Simulation summary

GeSi2O6 (C2)
functional: r2SCAN
calculated max. energy gap near E_F: 5.294 eV
calculated highest occupied to lowest unoccupied eigenvalue gap: 5.294 eV